First-principles data

Crystal, Symmetry, Method, Result
monoclinic PbSn2ZnSe2S2, Cm, PBEsol0+SOC, mean atomic volume 25.9 A^3/atom
hexagonal tungsten tetraboride (WB4), P63/mmc, TM, ΔH_f -0.27 eV atom⁻¹
Cs2NaSbSe4, I-42m, PBEsol, second-order elastic constant C33 35.82 GPa; second-order elastic constant C44 2.57 GPa; Poisson's ratio (Hill) 0.344; longitudinal wave velocity of the polycrystalline aggregate 2.223 km/s; transverse wave speed c_T in a polycrystalline solid 1.085 km/s; θ_D from elastic constants 111.8 K
monoclinic LaYTl2Te2S2, P2/m, r2SCAN+SOC, orientationally averaged effective hole mass (harmonic average) 0.246 m0
Al4P2AsSb, P3m1, r2SCAN, mean atomic volume 23.2 A^3/atom
Ta2Mo2C3, R3m, HSE06, mean atomic volume 11.6 A^3/atom
AgCuAl2, I-4m2, BEEF-vdW, mean atomic volume 15.6 A^3/atom
monoclinic Hg2Ge2N3As, C2, HSE06, mean atomic volume 16.6 A^3/atom